rock-salt CaO ((001) in-plane biaxial strain of +1.2%) was studied in r2SCAN, where its directionally averaged hole effective mass (harmonic mean) equals 0.888 m_0, its strain energy per atom equals 2.773 meV atom⁻¹ and its average in-plane stress (σxx + σyy)/2 (tensile > 0) equals 2.926 GPa.
trigonal HfSiC2 (space group P3m1) was studied in PBE, where its electron effective mass equals 0.34 m_0.
monoclinic WMo3 (space group P2/m) was studied in r2SCAN (remark: without LO-TO splitting), where its highest phonon wavenumber at q = 0 (without LO–TO splitting) equals 265 1/cm.
Within PET-OMAD-S (machine-learned potential), cubic Au2Na (space group Fd-3m) (remark: without LO-TO splitting) is found to have a highest phonon wavenumber at q = 0 (without LO–TO splitting) of 205 1/cm.